Computed values

Hf3Ge (P4_2/n, #86), (001) slab, Ge (out of HfGe) termination above Hf (out of HfGe), Hf, 2 Hf, Hf and HfGe | r²SCAN | Δz of surface Ge (positive away from the slab center) 0.00 Å
AlSrSi (P-6m2, #187), (0001) slab, a half layer of Sr termination above AlSi | r²SCAN | Δz of surface Sr (positive away from the slab center) -0.08 Å
NbNaO2F2 (P2_1/c, #14), (10-1) slab, a half layer of F termination above a half layer of F and O | r²SCAN | Δz of surface F (positive away from the slab center) 0.33 Å
double perovskite Ca3TeO6, (10-1) slab, O termination above O, O and Ca | r²SCAN | Δz of surface O (positive away from the slab center) -0.28 Å
GaSr2SbO6 (Fm-3m, #225), (111) slab, a half layer of Ga termination above SrO3 | r²SCAN | Δz of surface Ga (positive away from the slab center) -0.60 Å
CsCl-type CdY, (111) slab, a half layer of Cd termination above Y | r²SCAN | Δz of surface Cd (positive away from the slab center) -0.31 Å
RbSbO2 (C2/c, #15), (110) slab, Rb termination above O | r²SCAN | Δz of surface Rb (positive away from the slab center) -0.14 Å
Zn3TiZr2 (P4/mmm, #123), (101) slab, Zn termination above Zr | r²SCAN | Δz of surface Zn (positive away from the slab center) 0.06 Å